[r2SCAN meta-GGA] hexagonal rhenium (Re) [P63/mmc, hexagonal], fully relaxed (10-10)[-12-10] shear deformation (remark: in r2SCAN the structure is unstable, or nearly so, even before it's strained): d(Re–Re) (most elongated Re–Re bond, shear strain γ = 0%) = 2.756 Å, d(Re–Re) (most elongated Re–Re bond, shear strain γ = 1.4%) = 2.774 Å, d(Re–Re) (most elongated Re–Re bond, shear strain γ = 3.5%) = 2.803 Å, d(Re–Re) (most elongated Re–Re bond, shear strain γ = 7%) = 2.858 Å, d(Re–Re) (most elongated Re–Re bond, shear strain γ = 10.5%) = 2.926 Å, d(Re–Re) (most elongated Re–Re bond, shear strain γ = 12.2%) = 2.959 Å